First-principles data

1. Co1 Fe6 Pt1 (P-6m2, no. 187): r²SCAN+rVV10 (remark: not the ground state) total magnetic moment per atom 2.44 μB per atom
2. Ba1 Fe2 O14 P4 (C2/c, no. 15): HSE06 (remark: not the ground state) total magnetic moment per atom 0.48 μB per atom
3. Se4 Te2 V3 (P3m1, no. 156), spin-polarized, FM: rev-vdW-DF2 total magnetic moment per atom 0.30 μB per atom
4. MgVF6 (C2/m), C2/m order with 100% unlike pairs: HSE06 total magnetic moment per atom 0.12 μB per atom